Task: estimate the BEEF-vdW on rev-vdW-DF2 geometries result for an ordered monolayer of the sulfonic acid C18H38O3S (R-SO3H → RSO3* + H*, R = octadecyl, H* on a surface anion) on pristine (110) surface of rutile SnO2 (surface density 2.33 molecules per nm², 1 in each cell) (remark: not checked against measurements; sensitive to the slab's thickness).
Answer: ΔE_rxn per molecule (vs uncoated surface + gas, negative if favourable) -3.79 eV

Task: estimate the r2SCAN on PBEsol geometries result for a random distribution of Ge on the Ir sublattice of Ir (space group Fm-3m) (c = 12.0/100 per lattice site).
Answer: N(E_F) 0.80 states/(eV atom)

Q: What does rev-vdW-DF2 give for a heterobilayer of antiparallel GaSe-type AlS stacked on HfS2 in the AbC BaaB configuration (stacking notation starts at the bottom, capitals mark anions, common in-plane lattice imposed on the layers) (remark: not checked against measurements)?
A: The energy relative to AbC AccA stacking is 12.43 meV per unit cell, the interlayer separation measured between the facing planes of atoms is 3.122 angstrom, the potential step (top vacuum minus bottom vacuum) is 6.0 mV, the rigid-layer shear mode frequency is 14.8 cm^-1 and the wavenumber of the rigid-layer breathing mode is 36.4 cm^-1.

Q: What does CCSD(T)//ωB97X-D3(BJ) give for gaseous HfO (name: hafnium monoxide) (remark: includes a large, rough spin-orbit shift)?
A: The adiabatic electron affinity (AEA) is 0.58 eV.